Calculated properties

r2SCAN+rVV10 and r2SCAN predicts that BeZnTe2 in No. 33 has a wavenumber of the most intense Raman band of 136 cm-1, a percent of the area under the Raman spectrum due to the strongest band of 37, a Raman efficiency (strongest line) of 460 ×10⁻⁹ per cm per sr, a Raman efficiency (total) of 1200 ×10⁻⁹ per cm per sr and a mean optical dielectric constant of 7.30.
DFT-r2SCAN predicts that alpha-NaFeO2-type SrHfN2 in R-3m has a wavenumber of the most intense Raman band of 615 cm-1, a percent of the area under the Raman spectrum due to the strongest band of 60, a Raman efficiency (strongest line) of 610 ×10⁻⁹ per cm per sr, a Raman efficiency (total) of 1000 ×10⁻⁹ per cm per sr and a mean optical dielectric constant of 8.57.
r2SCAN+rVV10 and r2SCAN gives 3R-MoTe2 a wavenumber of the most intense Raman band of 178 cm-1, a percent of the area under the Raman spectrum due to the strongest band of 94, a Raman efficiency (strongest line) of 9100 ×10⁻⁹ per cm per sr, a Raman efficiency (total) of 9800 ×10⁻⁹ per cm per sr and a mean optical dielectric constant of 15.49. Experimentally, MoTe2 (2H, P63/mmc) has an electronic permittivity of 20.3 (in the basal plane, infrared reflectivity).
r2SCAN+rVV10 and r2SCAN gives Ag2CdSiSe3S in Cm a wavenumber of the most intense Raman band of 266 cm-1, a percent of the area under the Raman spectrum due to the strongest band of 33, a Raman efficiency (strongest line) of 1900 ×10⁻⁹ per cm per sr, a Raman efficiency (total) of 5800 ×10⁻⁹ per cm per sr and a mean optical dielectric constant of 6.84.
r2SCAN+rVV10 and r2SCAN predicts that Bi2Sr3BaO in No. 107 has a wavenumber of the most intense Raman band of 75 cm-1, a percent of the area under the Raman spectrum due to the strongest band of 28, a Raman efficiency (strongest line) of 650 ×10⁻⁹ per cm per sr, a Raman efficiency (total) of 2300 ×10⁻⁹ per cm per sr and a mean optical dielectric constant of 8.24.
r2SCAN+rVV10 and r2SCAN predicts that MgCaSrSbP in No. 36 has a wavenumber of the most intense Raman band of 56 cm-1, a percent of the area under the Raman spectrum due to the strongest band of 17, a Raman efficiency (strongest line) of 440 ×10⁻⁹ per cm per sr, a Raman efficiency (total) of 2600 ×10⁻⁹ per cm per sr and a mean optical dielectric constant of 7.92.
r2SCAN+rVV10 and r2SCAN gives Al4CdSb4S in No. 160 a wavenumber of the most intense Raman band of 323 cm-1, a percent of the area under the Raman spectrum due to the strongest band of 18, a Raman efficiency (strongest line) of 780 ×10⁻⁹ per cm per sr, a Raman efficiency (total) of 4400 ×10⁻⁹ per cm per sr and a mean optical dielectric constant of 9.19.
r2SCAN+rVV10 and r2SCAN predicts that GaInZnTe2Se2 in No. 1 has a wavenumber of the most intense Raman band of 119 cm-1, a percent of the area under the Raman spectrum due to the strongest band of 40, a Raman efficiency (strongest line) of 5500 ×10⁻⁹ per cm per sr, a Raman efficiency (total) of 14000 ×10⁻⁹ per cm per sr and a mean optical dielectric constant of 7.80.
DFT-r2SCAN predicts that Mo2AlTlO8 in No. 164 has a wavenumber of the most intense Raman band of 373 cm-1, a percent of the area under the Raman spectrum due to the strongest band of 31, a Raman efficiency (strongest line) of 220 ×10⁻⁹ per cm per sr, a Raman efficiency (total) of 710 ×10⁻⁹ per cm per sr and a mean optical dielectric constant of 3.26.
r2SCAN+rVV10 and r2SCAN gives HfSeS in P3m1 a wavenumber of the most intense Raman band of 224 cm-1, a percent of the area under the Raman spectrum due to the strongest band of 73, a Raman efficiency (strongest line) of 4900 ×10⁻⁹ per cm per sr, a Raman efficiency (total) of 6700 ×10⁻⁹ per cm per sr and a mean optical dielectric constant of 8.64. Experiment gives HfSeS (CdI2 type, P-3m1) an electronic permittivity of 9.8 (in the basal plane, 298 K, infrared reflectance).
r2SCAN+rVV10 and r2SCAN gives VAg3Te4 in No. 215 a wavenumber of the most intense Raman band of 147 cm-1, a percent of the area under the Raman spectrum due to the strongest band of 50, a Raman efficiency (strongest line) of 10000 ×10⁻⁹ per cm per sr, a Raman efficiency (total) of 20000 ×10⁻⁹ per cm per sr and a mean optical dielectric constant of 8.23.
DFT-r2SCAN predicts that GaScSr2O5 in No. 46 has a wavenumber of the most intense Raman band of 700 cm-1, a percent of the area under the Raman spectrum due to the strongest band of 31, a Raman efficiency (strongest line) of 40 ×10⁻⁹ per cm per sr, a Raman efficiency (total) of 130 ×10⁻⁹ per cm per sr and a mean optical dielectric constant of 3.65.
DFT-r2SCAN gives Be3ZnO4 in No. 121 a wavenumber of the most intense Raman band of 662 cm-1, a percent of the area under the Raman spectrum due to the strongest band of 50, a Raman efficiency (strongest line) of 23 ×10⁻⁹ per cm per sr, a Raman efficiency (total) of 47 ×10⁻⁹ per cm per sr and a mean optical dielectric constant of 3.25.
DFT-r2SCAN predicts that NaCaBe2B2O6F in No. 9 has a wavenumber of the most intense Raman band of 995 cm-1, a percent of the area under the Raman spectrum due to the strongest band of 23, a Raman efficiency (strongest line) of 9.7 ×10⁻⁹ per cm per sr, a Raman efficiency (total) of 43 ×10⁻⁹ per cm per sr and a mean optical dielectric constant of 2.55.
DFT-r2SCAN predicts that NbLaO4 in No. 36 has a wavenumber of the most intense Raman band of 275 cm-1, a percent of the area under the Raman spectrum due to the strongest band of 9, a Raman efficiency (strongest line) of 180 ×10⁻⁹ per cm per sr, a Raman efficiency (total) of 2100 ×10⁻⁹ per cm per sr and a mean optical dielectric constant of 5.01.
DFT-r2SCAN gives Bi6Sr4O19 in No. 197 a wavenumber of the most intense Raman band of 539 cm-1, a percent of the area under the Raman spectrum due to the strongest band of 28, a Raman efficiency (strongest line) of 1100 ×10⁻⁹ per cm per sr, a Raman efficiency (total) of 3700 ×10⁻⁹ per cm per sr and a mean optical dielectric constant of 4.47.
r2SCAN+rVV10 and r2SCAN gives AlLa3S6 in No. 36 a wavenumber of the most intense Raman band of 237 cm-1, a percent of the area under the Raman spectrum due to the strongest band of 6, a Raman efficiency (strongest line) of 88 ×10⁻⁹ per cm per sr, a Raman efficiency (total) of 1400 ×10⁻⁹ per cm per sr and a mean optical dielectric constant of 5.54.
r2SCAN+rVV10 and r2SCAN gives PtSe2 in No. 166 a wavenumber of the most intense Raman band of 178 cm-1, a percent of the area under the Raman spectrum due to the strongest band of 57, a Raman efficiency (strongest line) of 28000 ×10⁻⁹ per cm per sr, a Raman efficiency (total) of 48000 ×10⁻⁹ per cm per sr and a mean optical dielectric constant of 14.42.
r2SCAN+rVV10 and r2SCAN predicts that GaSiSe in No. 166 has a wavenumber of the most intense Raman band of 101 cm-1, a percent of the area under the Raman spectrum due to the strongest band of 81, a Raman efficiency (strongest line) of 6300 ×10⁻⁹ per cm per sr, a Raman efficiency (total) of 7800 ×10⁻⁹ per cm per sr and a mean optical dielectric constant of 8.00.
DFT-r2SCAN predicts that SnZr3O8 in No. 215 has a wavenumber of the most intense Raman band of 151 cm-1, a percent of the area under the Raman spectrum due to the strongest band of 59, a Raman efficiency (strongest line) of 770 ×10⁻⁹ per cm per sr, a Raman efficiency (total) of 1300 ×10⁻⁹ per cm per sr and a mean optical dielectric constant of 5.00.
r2SCAN+rVV10 and r2SCAN predicts that Ga2SrTe4 in No. 97 has a wavenumber of the most intense Raman band of 141 cm-1, a percent of the area under the Raman spectrum due to the strongest band of 50, a Raman efficiency (strongest line) of 25000 ×10⁻⁹ per cm per sr, a Raman efficiency (total) of 50000 ×10⁻⁹ per cm per sr and a mean optical dielectric constant of 8.39.
DFT-r2SCAN gives Ti2In2O7 in No. 12 a wavenumber of the most intense Raman band of 306 cm-1, a percent of the area under the Raman spectrum due to the strongest band of 19, a Raman efficiency (strongest line) of 120 ×10⁻⁹ per cm per sr, a Raman efficiency (total) of 620 ×10⁻⁹ per cm per sr and a mean optical dielectric constant of 4.18.
DFT-r2SCAN predicts that Be2TeSe in P-4m2 has a wavenumber of the most intense Raman band of 481 cm-1, a percent of the area under the Raman spectrum due to the strongest band of 45, a Raman efficiency (strongest line) of 260 ×10⁻⁹ per cm per sr, a Raman efficiency (total) of 570 ×10⁻⁹ per cm per sr and a mean optical dielectric constant of 6.28.
r2SCAN+rVV10 and r2SCAN gives Mg2BaP2 in No. 164 a wavenumber of the most intense Raman band of 156 cm-1, a percent of the area under the Raman spectrum due to the strongest band of 61, a Raman efficiency (strongest line) of 790 ×10⁻⁹ per cm per sr, a Raman efficiency (total) of 1300 ×10⁻⁹ per cm per sr and a mean optical dielectric constant of 7.25.
DFT-r2SCAN gives Sn3In4O12 in No. 1 a wavenumber of the most intense Raman band of 299 cm-1, a percent of the area under the Raman spectrum due to the strongest band of 8, a Raman efficiency (strongest line) of 19 ×10⁻⁹ per cm per sr, a Raman efficiency (total) of 230 ×10⁻⁹ per cm per sr and a mean optical dielectric constant of 4.41.
r2SCAN+rVV10 and r2SCAN predicts that BiAgSeS in No. 186 has a wavenumber of the most intense Raman band of 102 cm-1, a percent of the area under the Raman spectrum due to the strongest band of 44, a Raman efficiency (strongest line) of 17000 ×10⁻⁹ per cm per sr, a Raman efficiency (total) of 39000 ×10⁻⁹ per cm per sr and a mean optical dielectric constant of 12.75.
DFT-r2SCAN predicts that N-phase NbNaO3 has a wavenumber of the most intense Raman band of 234 cm-1, a percent of the area under the Raman spectrum due to the strongest band of 18, a Raman efficiency (strongest line) of 1400 ×10⁻⁹ per cm per sr, a Raman efficiency (total) of 7800 ×10⁻⁹ per cm per sr and a mean optical dielectric constant of 4.77.
DFT-r2SCAN gives stannite Cu2ZnGeS4 in I-42m a wavenumber of the most intense Raman band of 336 cm-1, a percent of the area under the Raman spectrum due to the strongest band of 67, a Raman efficiency (strongest line) of 24000 ×10⁻⁹ per cm per sr, a Raman efficiency (total) of 36000 ×10⁻⁹ per cm per sr and a mean optical dielectric constant of 8.12. In the lab, Cu2ZnGeS4 (phase not stated) shows an electronic permittivity of 6.3 (Sellmeier extrapolation to infinite wavelength, spectroscopic ellipsometry).
r2SCAN+rVV10 and r2SCAN gives InTe in No. 187 a wavenumber of the most intense Raman band of 91 cm-1, a percent of the area under the Raman spectrum due to the strongest band of 94, a Raman efficiency (strongest line) of 22000 ×10⁻⁹ per cm per sr, a Raman efficiency (total) of 24000 ×10⁻⁹ per cm per sr and a mean optical dielectric constant of 8.55.
r2SCAN+rVV10 and r2SCAN gives Ag2Al2Te3S in C2 a wavenumber of the most intense Raman band of 214 cm-1, a percent of the area under the Raman spectrum due to the strongest band of 36, a Raman efficiency (strongest line) of 1300 ×10⁻⁹ per cm per sr, a Raman efficiency (total) of 3500 ×10⁻⁹ per cm per sr and a mean optical dielectric constant of 7.10.
DFT-r2SCAN gives 24R-SiC in No. 160 a wavenumber of the most intense Raman band of 792 cm-1, a percent of the area under the Raman spectrum due to the strongest band of 31, a Raman efficiency (strongest line) of 45 ×10⁻⁹ per cm per sr, a Raman efficiency (total) of 140 ×10⁻⁹ per cm per sr and a mean optical dielectric constant of 6.59. Measurements on SiC (3C, F-43m) find an electronic permittivity of 6.52.
DFT-r2SCAN gives K2Ga2O7B2 in No. 150 a wavenumber of the most intense Raman band of 476 cm-1, a percent of the area under the Raman spectrum due to the strongest band of 34, a Raman efficiency (strongest line) of 41 ×10⁻⁹ per cm per sr, a Raman efficiency (total) of 120 ×10⁻⁹ per cm per sr and a mean optical dielectric constant of 2.53.